Calculations on a Ta interstitial in wurtzite GaN with G0W0 from r2SCAN + r2SCAN relaxation energies (remark: a lower state may be missing; spin-orbit coupling matters here, and is left out; less sure for a partly filled d or f shell; an unsure finite-size correction; a charge may not be stable; the host's gap may be too narrow; the guest may have taken a host atom's site; not converged with the cell's size; not checked against measurements) yield a (5+/4+) level relative to the valence band maximum of 0.66 eV and a (4+/3+) level relative to the valence band maximum of 0.78 eV.
Calculations on a C dopant on an O site in cubic O₃Sc₂ with G0W0 from r2SCAN + r2SCAN relaxation energies (remark: the host's gap may be too narrow; not converged with the cell's size; not checked against measurements) yield a (-/2-) level relative to the valence band maximum of 4.10 eV.
Calculations on C on N's site next to a vacancy of N in BN in F-43m (in its lowest form at each charge) with HSE06 hybrid DFT (remark: not checked against measurements) yield a (2+/+) level relative to the valence band maximum of 1.18 eV, a pressure derivative of the (+2/+1) level position above the valence-band maximum of -15 meV/GPa and a rate of change with pressure of EC − ET for the (+2/+1) level of 19 meV/GPa.
With DD-RSH-CAM, we obtain for Cr on Ge's site in diamond-cubic Ge in Fd-3m (remark: an unsure finite-size correction; spin-orbit coupling matters here, and is left out; less sure for a partly filled d or f shell; this method missed its lab check) a (0/-) level relative to the valence band maximum of 0.23 eV and a (0/-) level's depth below the conduction band minimum of 0.48 eV. In experiments on Ge (Fd-3m), the defect level above the valence band is 0.12 eV (for Cr, 300 K, acceptor).
With DD-PBE0 on r2SCAN geometries, we obtain for an extra Mo atom in amorphous GeSe2 (mean over cells' lowest sites) (remark: not checked against measurements; a learned potential made the glass; the guest binds to a flaw of the glass in some cells; inside a band) a (3+/2+) level relative to the valence band maximum of -0.30 eV.
With HSE06 hybrid DFT, we obtain for a Ge dopant on a P site in cubic GaP (remark: a charge may not be stable; not checked against measurements) a (+/0) level relative to the valence band maximum of 0.10 eV and a (+/0) level's depth below the conduction band minimum of 2.16 eV. Experiment gives GaP (F-43m) a defect level below the conduction band of 0.204 eV (for Ge, donor).
With HSE06 hybrid DFT, we obtain for a Ta interstitial in GeSi₃ in P4̄m2, tetragonal (ordered alloy) (remark: a lower state may be missing; spin-orbit coupling matters here, and is left out; less sure for a partly filled d or f shell; this method missed its lab check) a (+/0) level relative to the valence band maximum of 0.50 eV and a (+/0) level's depth below the conduction band minimum of 0.42 eV.
With HSE06 hybrid DFT, we obtain for ruthenium atom replacing molybdenum in a free-standing 2H-MoTe₂ monolayer (remark: such values missed their lab check) a (2+/+) level relative to the valence band maximum of -0.22 eV, a (2+/+) level's depth below the conduction band minimum of 1.79 eV, an absolute (+2/+1) transition level (vacuum level = 0) of -5.44 eV, a (+/0) level relative to the valence band maximum of 0.50 eV, a (+/0) level's depth below the conduction band minimum of 1.07 eV and an absolute (+1/0) transition level (vacuum level = 0) of -4.71 eV.
Calculations on substitutional Be in diamond (C) (spin-polarized, total moment 1 μB at charge state -1 and 0 μB at charge state -2) with r2SCAN meta-GGA (remark: this method missed its lab check) yield a (-/2-) level relative to the valence band maximum of 1.82 eV and a (-/2-) level's depth below the conduction band minimum of 2.53 eV.
With HSE06 hybrid DFT, we obtain for Cr on Al's site in CuAu-ordered GaAlAs2 in P-4m2 (an ordered alloy) (remark: less sure for a partly filled d or f shell; a charge may not be stable; this method missed its lab check) a (-/2-) level relative to the valence band maximum of 1.81 eV and a (-/2-) level's depth below the conduction band minimum of 0.03 eV.
With G0W0 from r2SCAN + r2SCAN+rVV10 relaxation energies, we obtain for a Si dopant on a S site in tungstenite (S₂W) in P6₃/mmc, hexagonal (remark: not converged with the cell's size; not checked against measurements) a (-/2-) level relative to the valence band maximum of 1.32 eV.
Calculations on Co on Si's site in zinc-blende SiGe in F-43m (an ordered alloy, in its lowest form at each charge) with r2SCAN meta-GGA (remark: not checked against measurements) yield a (0/-) level relative to the valence band maximum of 0.29 eV, a pressure derivative of the (0/-1) level position above the valence-band maximum of 8 meV/GPa and a rate of change with pressure of EC − ET for the (0/-1) level of -25 meV/GPa.
With HSE06 hybrid DFT, we obtain for a C dopant on a Te site in cubic TeZn (remark: spin-orbit coupling matters here, and is left out; may be too deep) a (-/2-) level relative to the valence band maximum of 0.46 eV and a (-/2-) level's depth below the conduction band minimum of 1.86 eV.
With HSE06 hybrid DFT, we obtain for a Be dopant on a C site in 4H-CSi (most favourable atomic arrangement for each defect charge) (remark: the same atoms are lower as another defect; the spin is unsure; not checked against measurements) a (0/-) level relative to the valence band maximum of 1.73 eV, a pressure derivative of the (0/-1) level position above the valence-band maximum of 4 meV/GPa and a rate of change with pressure of EC − ET for the (0/-1) level of -1 meV/GPa. When CSi (phase not stated) is measured, the defect level above the valence band is 0.42 eV (8e+16 carriers per cm³, for Be, 100 to 400 K, acceptor, electrical measurements).
Calculations on a Sc dopant on a W site in 2H-Se₂W with G0W0 from r2SCAN + r2SCAN+rVV10 relaxation energies (remark: less sure for a partly filled d or f shell; a charge may not be stable; a doubtful quasiparticle; not converged with the cell's size; not checked against measurements) yield a (2-/3-) level relative to the valence band maximum of 1.52 eV.
Calculations on Co on Hf's site in monoclinic HfO2 in P21/c (net spin 4 μB at charge +1 and 5 μB at charge 0, in a metastable form at charge +1) with DD-r2SCAN (remark: the same atoms are lower as another defect; may be a broken-symmetry spin state; the host itself traps this carrier about as well) yield a (+/0) level relative to the valence band maximum of 0.78 eV and a (+/0) level's depth below the conduction band minimum of 5.80 eV.
Calculations on a Sn dopant on a Si site in alpha-quartz O₂Si (spin-polarized, total moment 0 μB at charge state 0 and 1 μB at charge state -1) with HISS (remark: the same atoms are lower as another defect; this method missed its lab check) yield a (0/-) level relative to the valence band maximum of 7.14 eV and a (0/-) level's depth below the conduction band minimum of 1.84 eV.
Calculations on O on Bi's site in free-standing monolayer BiOCl with r2SCAN+rVV10 (remark: such values missed their lab check) yield a (0/-) level relative to the valence band maximum of 0.46 eV, a (0/-) level's depth below the conduction band minimum of 2.74 eV, an absolute (0/-1) transition level (vacuum level = 0) of -7.25 eV, a (-/2-) level relative to the valence band maximum of 1.78 eV, a (-/2-) level's depth below the conduction band minimum of 1.42 eV and an absolute (-1/-2) transition level (vacuum level = 0) of -5.93 eV.
Calculations on a vacancy on the Si sublattice in zircon-type O₄SiZr (most favourable atomic arrangement for each defect charge) with r2SCAN meta-GGA (remark: a doubtful state; not checked against measurements) yield a (-/4-) level relative to the valence band maximum of 2.05 eV, a pressure derivative of the (-1/-4) level position above the valence-band maximum of 22 meV/GPa and a rate of change with pressure of EC − ET for the (-1/-4) level of 6 meV/GPa.
Calculations on a W dopant on a Mg site in sellaite (F₂Mg) with r2SCAN with HSE06 band edges (remark: spin-orbit coupling matters here, and is left out; less sure for a partly filled d or f shell; an unsure finite-size correction; the host's gap may be too narrow) yield a (2+/+) level relative to the valence band maximum of 3.56 eV and a (2+/+) level's depth below the conduction band minimum of 5.91 eV.
With HSE06 hybrid DFT, we obtain for O interstitial in an amorphous In-Ga mixed oxide (In:Ga = 3:1 by moles of metal) (where at net charge 0 the defect is a peroxide dumbbell, its two O ends bound to In at 2.09/2.23 Å and 2.20/2.22 Å respectively) (remark: a learned potential made the glass; not checked against measurements, and a related check on crystals missed; one site in one model) a (0/2-) level relative to the valence band maximum of 1.72 eV.
With r2SCAN with HSE06 band edges, we obtain for an Ir dopant on a Zn site in wurtzite OZn (remark: spin-orbit coupling matters here, and is left out; less sure for a partly filled d or f shell; the host's gap may be too narrow) a (2+/+) level relative to the valence band maximum of 1.75 eV, a (2+/+) level's depth below the conduction band minimum of 0.80 eV, a (+/0) level relative to the valence band maximum of 1.99 eV and a (+/0) level's depth below the conduction band minimum of 0.55 eV.
With HSE06 hybrid DFT, we obtain for a same-plane nearest-neighbor tellurium vacancy pair in an isolated 2H-WTe₂ monolayer (remark: such values missed their lab check) a (-/2-) level relative to the valence band maximum of 1.33 eV, a (-/2-) level's depth below the conduction band minimum of 0.19 eV and an absolute (-1/-2) transition level (vacuum level = 0) of -3.66 eV.
Calculations on a W dopant on an Al site in Al₇BN₈ in Cm, monoclinic (alloy with ordered site occupancy, 4b crystallographic site with 4 adjacent nitrogen atoms, 1.90 Å away on average) with HSE06 hybrid DFT (remark: spin-orbit coupling matters here, and is left out; less sure for a partly filled d or f shell; the carriers may be the host's own; a charge may not be stable; the host's gap may be too narrow) yield a (-/2-) level relative to the valence band maximum of 4.55 eV and a (-/2-) level's depth below the conduction band minimum of 0.51 eV.
With r2SCAN with HSE06 band edges, we obtain for a N dopant on a F site in trigonal FOY (remark: an unsure finite-size correction; the carriers may be the host's own; a charge may not be stable; the host's gap may be too narrow) a (4+/3+) level relative to the valence band maximum of 1.10 eV and a (4+/3+) level's depth below the conduction band minimum of 5.54 eV.
Calculations on an interstitial Co solute atom in hydrogen-containing amorphous silicon nitride (SiN:H, 20% H) (averaged over the lowest-energy site in each cell) with HSE06 on r2SCAN geometries (remark: not checked against measurements; the glass is a bond-switching model; the guest binds to a flaw of the glass in some cells; this method may prefer other sites) yield a (2+/+) level relative to the valence band maximum of 1.68 eV.
Calculations on a N interstitial in HfO₄Zr in Cmmm, orthorhombic with DD-RSH-CAM (remark: a lower state may be missing; this method missed its lab check) yield a (3+/2+) level relative to the valence band maximum of 2.10 eV, a (3+/2+) level's depth below the conduction band minimum of 4.35 eV, a (0/-) level relative to the valence band maximum of 3.06 eV, a (0/-) level's depth below the conduction band minimum of 3.39 eV, a (-/3-) level relative to the valence band maximum of 4.38 eV and a (-/3-) level's depth below the conduction band minimum of 2.07 eV.
With r2SCAN+rVV10 with HSE06 band edges + a hydrogenic model with r2SCAN's band mass, we obtain for an Au interstitial in alpha-OSn (remark: an unsure finite-size correction; a lower state may be missing; spin-orbit coupling matters here, and is left out; less sure for a partly filled d or f shell; this method missed its lab check) a (+/0) level relative to the valence band maximum of 0.26 eV and a (+/0) level's depth below the conduction band minimum of 0.01 eV.
With DD-RSH-CAM + a hydrogenic model with r2SCAN's band mass, we obtain for a Cl dopant on a N site in N₅Ta₃ in Cmcm, orthorhombic (occupying 8f with 3 Ta neighbours at an average 2.01 Å) a (2+/+) level relative to the valence band maximum of 2.29 eV, a (2+/+) level's depth below the conduction band minimum of 0.01 eV, a (+/0) level relative to the valence band maximum of 2.30 eV and a (+/0) level's depth below the conduction band minimum of 0.00 eV.
Calculations on isolated Ni adatom on an unsupported InSe monolayer with rev-vdW-DF2 (remark: such values missed their lab check) yield a (2+/+) level relative to the valence band maximum of -1.13 eV, a (2+/+) level's depth below the conduction band minimum of 2.59 eV and an absolute (+2/+1) transition level (vacuum level = 0) of -7.28 eV.
With DD-r2SCAN, we obtain for a Pd dopant on an Al site in corundum (Al₂O₃) (most favourable atomic arrangement for each defect charge) (remark: not checked against measurements) a (+/0) level relative to the valence band maximum of 3.76 eV, a pressure derivative of the (+1/0) level position above the valence-band maximum of 14 meV/GPa and a rate of change with pressure of EC − ET for the (+1/0) level of 37 meV/GPa.
With HSE06 hybrid DFT, we obtain for Al on Ba's site in tetragonal BaTiO3 in P4mm (remark: the perfect host is probably unstable at 0 K; the host's gap is unsure; this method missed its lab check) a (+/0) level relative to the valence band maximum of 3.33 eV and a (+/0) level's depth below the conduction band minimum of 0.04 eV.